DFT results

When SnSb2Te (R-3m) is calculated with DFT-r2SCAN, the solar absorptivity of a planar surface is 14 %, the plasmonic figure of merit −ε′/ε″ at 633 nm is 1.79, the power reflection coefficient at 633 nm is 86 %, the luminous transmittance in daylight (10 nm film) is 16 %, the polarised reflectance contrast ΔR at 633 nm is 0 points and the mean interband contribution to Im ε between 800 and 2500 nm is 144.5.

We ran DFT-r2SCAN on K3BaMgSi (P4/nmm) and found that its solar absorptivity of a planar surface is 56 %, its plasmonic figure of merit −ε′/ε″ at 633 nm is 0.06, its power reflection coefficient at 633 nm is 28 %, its luminous transmittance in daylight (10 nm film) is 68 %, its polarised reflectance contrast ΔR at 633 nm is 14 points and its mean interband contribution to Im ε between 800 and 2500 nm is 6.7.

We ran r²SCAN+rVV10 on Hf2NF2 (P-3m1) and found that its solar absorptivity of a planar surface is 38 %, its plasmonic figure of merit −ε′/ε″ at 633 nm is 0.17, its power reflection coefficient at 633 nm is 55 % and its polarised reflectance contrast ΔR at 633 nm is 39 points.

We ran r²SCAN+rVV10 on CrB-type CaSi (Cmcm) and found that its solar absorptivity of a planar surface is 62 %, its plasmonic figure of merit −ε′/ε″ at 633 nm is 0.00 and its power reflection coefficient at 633 nm is 34 %.

We ran DFT-r2SCAN on NaAuSb (F-43m) and found that its solar absorptivity of a planar surface is 44 %, its plasmonic figure of merit −ε′/ε″ at 633 nm is 0.97, its power reflection coefficient at 633 nm is 57 %, its luminous transmittance in daylight (10 nm film) is 70 %, its polarised reflectance contrast ΔR at 633 nm is 0 points and its second-highest principal plasma energy divided by the highest is 1.

We ran DFT-r2SCAN on MoPt2 (Immm) and found that its solar absorptivity of a planar surface is 34 %, its plasmonic figure of merit −ε′/ε″ at 633 nm is 0.00, its power reflection coefficient at 633 nm is 60 %, its luminous transmittance in daylight (10 nm film) is 10 %, its polarised reflectance contrast ΔR at 633 nm is 5 points and its second-highest principal plasma energy divided by the highest is 0.65.

We ran DFT-r2SCAN on YPd2In (P63/mmc) and found that its solar absorptivity of a planar surface is 37 %, its plasmonic figure of merit −ε′/ε″ at 633 nm is 0.76, its power reflection coefficient at 633 nm is 58 %, its luminous transmittance in daylight (10 nm film) is 50 %, its polarised reflectance contrast ΔR at 633 nm is 15 points and its second-highest principal plasma energy divided by the highest is 1.

When Y4CdTe3 (Pm-3m) is calculated with r²SCAN+rVV10, the solar absorptivity of a planar surface is 53 %, the plasmonic figure of merit −ε′/ε″ at 633 nm is 0.02, the power reflection coefficient at 633 nm is 33 %, the luminous transmittance in daylight (10 nm film) is 58 % and the polarised reflectance contrast ΔR at 633 nm is 0 points.